DFT results

formula, system, functional, remark, result
H-decorated In vacancy near the interface of amorphous Al₂O₃ on amorphous In₃GaZn₂O₈, 2.3 Å into the a-In₃GaZn₂O₈ from interface 1, hybrid DFT (HSE06), one site in one model; a metastable level; the glass itself may hold the carrier; the defect moves or rebonds away from this site; includes a wider rearrangement of the stack; this method missed its lab check, "ε(-1/-2) − E_VBM, a-In₃GaZn₂O₈ 0.83 eV"
bare Mo(110) surface, "C atom (bonded to 3 F and C; C-F 1.33 to 1.38 Å, C-C 1.50 Å) of intact adsorbed hexafluoroacetylacetone (enol), 0.89 nm⁻² coverage", RPBE ΔSCF on r2SCAN+rVV10 geometries, not checked against measurements, "core-level C 1s binding-energy shift (relative to C bonded to 3 F and C in gaseous Hhfac, 1.34, 1.34, 1.34 and 1.52 Å from its heavy neighbours, after adding the adsorbate-free surface's work function) -2.62 eV"